Calculated properties

PbSi<sub>2</sub>Ge<sub>3</sub> (#21) by PBE => density 5.289 g/cm³, mean distance to the nearest neighbour 2.497 Å, lattice constant a 5.842 Å, lattice constant b 17.54 Å, lattice constant c 5.896 Å
NbSiC<sub>2</sub> (#156) by PET-MAD-S 1.6 (machine-learned potential) => volume 12.3 Å³ per atom